Relaxed structures from a DFT study of one Cl atom on free-standing graphene with a divacancy

They can include metastable forms, forms that only their symmetry keeps from distorting, and reference structures, such as a clean host or a free molecule. Many lattices were held, and may come from another functional. Learned potentials proposed many of the starting structures, and made any amorphous part.

A sheet (70 C and 1 Cl atoms), relaxed in r2SCAN+rVV10:
71
Lattice="14.7365 0 0 -7.3683 12.7622 0 0 0 14" pbc="T T F"
C 12.992 0.008 5.896
C 1.802 0.062 5.934
C 4.298 0.306 5.882
C 6.75 0.349 5.867
C 9.2 0.386 5.866
C 11.649 0.452 5.88
C 1.701 1.504 5.938
C 13.859 1.509 5.916
C 4.239 1.715 5.901
C 6.704 1.774 5.889
C 9.141 1.803 5.889
C 11.538 1.846 5.896
C 0.433 2.198 5.928
C 2.962 2.336 5.924
C 5.468 2.467 5.904
C 7.918 2.508 5.902
C 10.346 2.536 5.902
C 12.797 2.45 5.913
C 0.53 3.713 5.921
C 3.002 3.793 5.921
C -1.886 3.86 5.921
C 5.478 3.893 5.923
C 7.927 3.932 5.933
C 10.376 3.946 5.927
C -0.637 4.521 5.918
C 1.778 4.489 5.917
C 4.241 4.575 5.922
C 6.706 4.64 5.939
C 11.63 4.604 5.929
C 9.16 4.657 5.948
C -3.074 6.015 5.939
C -0.601 5.96 5.909
C 1.834 5.954 5.903
C 4.288 6.028 5.919
C -1.817 6.69 5.92
C 0.627 6.686 5.895
C 3.071 6.73 5.9
C 5.526 6.801 5.936
C -1.79 8.104 5.911
C 0.657 8.122 5.877
C 3.119 8.187 5.882
C 5.579 8.265 5.925
C -3.012 8.818 5.942
C -0.563 8.829 5.879
C 1.888 8.869 5.865
C 4.363 8.975 5.888
C -2.979 10.222 5.915
C -0.554 10.257 5.86
C 1.9 10.297 5.852
C 4.405 10.433 5.869
C -1.775 10.957 5.868
C 0.661 10.99 5.851
C 3.128 11.049 5.854
C 5.683 11.27 5.896
C -4.269 12.32 5.912
C -1.824 12.376 5.868
C 0.621 12.412 5.857
C 3.08 12.461 5.862
C 6.732 6.076 5.959
C 9.186 6.072 5.978
C 10.441 6.742 5.968
C 7.964 6.808 5.995
C -4.263 8.156 5.985
C 7.999 8.233 6.031
C 6.819 9.04 5.972
C 6.878 10.52 5.969
C -4.183 10.913 5.971
C 9.257 8.897 6.053
C -5.407 10.294 6.104
C 8.219 11.253 6.307
Cl -6.66 11.576 8.149

A sheet (70 C and 1 Cl atoms, net moment 0.8 μB), relaxed in r2SCAN+rVV10:
71
Lattice="14.7365 0 0 -7.3683 12.7622 0 0 0 14" pbc="T T F"
C 1.765 0.009 5.622
C 4.292 0.301 5.62
C 6.748 0.348 5.621
C 9.194 0.388 5.618
C 11.636 0.454 5.609
C -0.876 1.533 5.616
C 1.686 1.469 5.623
C 4.233 1.711 5.623
C 6.702 1.773 5.622
C 9.138 1.803 5.618
C 11.535 1.847 5.612
C 0.428 2.196 5.62
C 2.951 2.319 5.624
C 5.462 2.465 5.623
C 7.915 2.505 5.621
C 10.343 2.536 5.616
C 12.794 2.456 5.615
C 0.53 3.716 5.622
C 2.997 3.784 5.624
C -1.888 3.868 5.618
C 5.475 3.89 5.623
C 7.925 3.932 5.62
C 10.375 3.947 5.618
C -0.638 4.522 5.621
C 1.777 4.489 5.623
C 4.237 4.57 5.623
C 6.705 4.637 5.621
C 11.629 4.607 5.618
C 9.157 4.655 5.618
C -3.076 6.02 5.618
C -0.6 5.965 5.621
C 1.837 5.957 5.623
C 4.291 6.031 5.622
C 6.737 6.077 5.62
C 9.183 6.072 5.616
C -1.819 6.692 5.619
C 0.629 6.688 5.623
C 3.076 6.733 5.623
C 10.439 6.744 5.615
C 5.53 6.807 5.62
C 7.965 6.8 5.615
C -1.792 8.109 5.617
C 0.661 8.128 5.622
C -4.267 8.159 5.611
C 3.131 8.196 5.624
C 8.001 8.24 5.611
C 5.592 8.275 5.619
C -3.011 8.817 5.612
C -0.559 8.832 5.62
C 1.892 8.875 5.623
C 9.252 8.896 5.608
C 4.369 8.981 5.623
C 6.834 9.041 5.62
C -2.978 10.228 5.611
C -5.428 10.309 5.602
C -0.549 10.26 5.619
C 1.904 10.3 5.62
C 4.415 10.446 5.619
C -4.17 10.916 5.607
C -1.772 10.961 5.617
C 0.664 10.991 5.62
C 3.133 11.053 5.616
C 8.249 11.234 5.616
C 5.677 11.296 5.621
C -4.27 12.31 5.617
C -1.827 12.376 5.619
C 0.618 12.415 5.62
C 3.074 12.463 5.614
C 5.601 12.751 5.609
C 6.936 10.568 5.653
Cl 6.952 10.54 8.398

A sheet (70 C and 1 Cl atoms, net moment 1 μB), relaxed in r2SCAN+rVV10:
71
Lattice="14.7365 0 0 -7.3683 12.7622 0 0 0 14" pbc="T T F"
C 4.282 0.282 5.925
C 6.74 0.328 5.941
C 1.685 1.464 5.931
C -0.852 1.576 5.934
C 4.229 1.691 5.922
C 6.696 1.753 5.924
C 9.137 1.782 5.943
C 0.446 2.212 5.939
C 2.948 2.303 5.925
C 5.458 2.443 5.914
C 12.798 2.445 5.913
C 7.909 2.484 5.914
C 10.337 2.512 5.915
C 0.534 3.716 5.924
C 2.994 3.769 5.92
C -1.891 3.857 5.884
C 5.471 3.868 5.899
C 7.921 3.906 5.882
C 10.37 3.921 5.87
C -0.641 4.511 5.901
C 1.778 4.48 5.922
C 4.234 4.549 5.906
C 6.699 4.611 5.881
C 9.154 4.629 5.864
C 11.624 4.59 5.87
C 1.833 5.942 5.923
C -3.081 6 5.869
C -0.606 5.951 5.904
C 4.284 6.005 5.904
C 6.729 6.049 5.87
C 9.18 6.047 5.855
C -1.823 6.675 5.89
C 0.624 6.673 5.923
C 3.069 6.709 5.921
C 10.431 6.724 5.86
C 5.523 6.774 5.886
C 7.96 6.772 5.857
C -4.275 8.139 5.869
C -1.798 8.093 5.904
C 0.655 8.109 5.939
C 3.118 8.166 5.937
C 5.581 8.242 5.891
C 7.996 8.209 5.858
C -3.019 8.8 5.891
C -0.567 8.813 5.933
C 4.359 8.943 5.927
C 9.243 8.874 5.866
C 6.823 9.005 5.872
C -2.988 10.21 5.905
C -0.556 10.243 5.948
C -5.443 10.291 5.883
C 6.907 10.524 5.899
C -4.182 10.898 5.9
C -1.78 10.941 5.93
C 8.23 11.214 5.899
C -4.283 12.293 5.918
C -1.835 12.357 5.933
C -5.616 12.758 5.92
C 9.189 0.367 5.985
C 11.536 1.814 5.97
C 1.887 8.85 5.959
C 1.904 10.282 5.994
C 4.408 10.402 5.973
C 0.657 10.973 5.978
C 3.122 11.025 6.03
C 5.662 11.193 5.971
C 0.612 12.394 5.968
C 11.613 0.446 6.102
C 3.07 12.446 6.052
C 5.63 12.725 6.306
Cl 5.984 12.75 8.145

A sheet (70 C and 1 Cl atoms, net moment 1 μB), relaxed in r2SCAN+rVV10:
71
Lattice="14.7365 0 0 -7.3683 12.7622 0 0 0 14" pbc="T T F"
C -1.812 8.129 6.207
C 0.641 8.137 6.229
C -4.28 8.162 6.233
C -3.033 8.835 6.196
C -0.583 8.844 6.204
C -3.012 10.246 6.183
C -0.579 10.266 6.207
C -4.21 10.938 6.214
C -1.8 10.971 6.195
C -1.84 12.387 6.233
C 4.285 0.319 6.261
C 6.743 0.349 6.279
C 4.263 1.73 6.302
C 6.728 1.77 6.316
C 5.493 2.467 6.307
C 3.036 3.828 6.337
C 5.504 3.89 6.323
C 1.831 4.567 6.32
C 4.271 4.58 6.318
C 6.731 4.621 6.335
C -3.075 6.031 6.306
C -0.603 6.003 6.296
C 1.851 5.999 6.276
C 4.302 6.024 6.304
C 6.751 6.05 6.323
C 9.199 6.05 6.316
C -1.829 6.715 6.263
C 0.629 6.713 6.257
C 3.08 6.729 6.278
C 10.437 6.747 6.279
C 5.537 6.773 6.318
C 7.978 6.771 6.307
C 3.098 8.159 6.276
C 5.571 8.219 6.337
C 8.001 8.205 6.302
C 1.869 8.86 6.256
C 4.328 8.892 6.32
C 9.235 8.891 6.261
C -5.466 10.313 6.265
C 1.868 10.282 6.295
C 0.638 10.987 6.263
C -4.296 12.338 6.265
C 0.607 12.408 6.306
C 1.764 0.082 6.366
C 9.185 0.369 6.42
C 1.747 1.576 6.442
C 2.998 2.369 6.357
C 7.951 2.493 6.383
C 0.603 3.854 6.406
C 7.955 3.915 6.374
C -0.62 4.584 6.401
C 9.184 4.629 6.383
C 11.64 4.622 6.42
C 6.815 8.98 6.357
C 4.332 10.312 6.405
C 6.876 10.46 6.442
C 3.088 11.006 6.401
C 8.179 11.192 6.366
C 9.175 1.789 6.476
C -1.873 3.919 6.499
C 10.406 3.921 6.476
C 3.038 12.424 6.499
C 0.587 2.42 6.58
C 10.394 2.507 6.603
C 5.565 11.043 6.58
C 11.592 0.384 6.78
C 11.601 1.81 6.813
C 12.832 2.531 6.78
C -0.665 1.921 6.921
C 5.371 12.377 6.921
Cl 14 0.424 7.817

A sheet (70 C and 1 Cl atoms, net moment 1 μB), relaxed in r2SCAN+rVV10:
71
Lattice="14.7365 0 0 -7.3683 12.7622 0 0 0 14" pbc="T T F"
Cl 14.734 0.002 7
C 9.22 0.344 7
C 11.699 0.319 7
C 4.288 0.375 7
C 6.754 0.356 7
C 1.876 0.474 6.999
C 11.707 1.749 7
C 1.891 1.84 6.997
C 4.316 1.792 6.998
C 6.772 1.772 7
C 9.235 1.758 7.001
C -0.529 1.863 6.998
C 3.112 2.53 6.997
C 5.549 2.488 6.999
C 8.006 2.47 7.001
C 10.478 2.458 7.001
C 12.941 2.47 7
C 0.646 2.559 6.997
C -1.821 3.902 7
C 3.092 3.934 6.996
C 5.544 3.899 6.999
C 8.002 3.888 7.001
C 10.463 3.884 7.002
C 0.632 3.961 6.997
C -0.608 4.634 6.999
C 1.858 4.646 6.996
C 4.316 4.619 6.997
C 6.774 4.597 7
C 9.232 4.592 7.002
C 11.68 4.604 7.002
C -3.071 6.029 7.003
C 1.84 6.048 6.997
C 4.298 6.026 6.998
C 6.763 6.011 7.001
C 9.219 6.01 7.003
C -0.622 6.051 7
C 3.067 6.737 6.998
C 5.526 6.715 7
C 7.988 6.712 7.003
C 10.437 6.734 7.004
C -1.854 6.752 7.002
C 0.603 6.752 6.999
C 3.05 8.144 6.999
C 5.507 8.116 7
C 7.974 8.128 7.003
C -4.315 8.158 7.004
C -1.866 8.17 7.003
C 0.591 8.166 7
C 4.273 8.829 7
C 6.733 8.802 7.002
C -3.098 8.878 7.003
C -0.636 8.875 7.001
C 1.822 8.864 6.999
C 9.187 8.86 7.003
C 4.254 10.233 7
C 6.72 10.204 7.002
C -5.575 10.292 7.003
C -3.112 10.305 7.003
C -0.641 10.292 7.001
C 1.816 10.275 7
C 5.475 10.923 7.001
C 7.896 10.899 7.002
C -4.341 11.014 7.002
C -1.87 11.005 7.002
C 0.593 10.99 7
C 3.05 10.971 7
C 5.489 12.289 7
C -4.333 12.443 7
C -1.855 12.419 7.001
C 0.611 12.406 7
C 3.078 12.387 7
